First-principles data

Ga2O9Y4 (P2_1/c)
functional: DFT (r2SCAN)
nearest neighbours (Ga–O): 1.81 Å
nearest neighbours (Y–O): 2.19 Å

AuCaSb (P6_3mc)
functional: r²SCAN+SOC
remark: The undoped crystal's own electrons and holes change the coefficient by 10 μV/K or more up to 10²⁰ per cm³ at 300 K, up to 10²⁰ at 600 K and up to 10²⁰ at 900 K, and the second set's often at heavier doping and lower temperature too. Those values, of which some even have their sign reversed, hang on the overlap, and on giving electrons and holes the same relaxation time. r2SCAN can close a real gap
undoped Seebeck coefficient (300 K): 12 μV/K
undoped Seebeck coefficient (600 K): -13 μV/K
undoped Seebeck coefficient (900 K): -23 μV/K